First-principles data

Crystal, Space group, Theory, Remark, Result
In4NP3, Amm2, PET-MAD-S 1.6 (machine-learned potential), -, cell volume per atom 22.9 A^3/atom
tetragonal K2CdCl2Br2, "I4/mmm, #139", HSE06, -, compression modulus 19 GPa
monoclinic Mn4S3Se, "Cm, #8", PBEsol+DMFT, not the ground state, largest long-lived d-shell local moment in the paramagnetic state 4.803 Bohr magnetons; instantaneous d-shell moment (maximum over sites) 4.823 Bohr magnetons
Ga6Si5, R-3c, HSE06, -, Debye temperature from elastic constants 446.3 K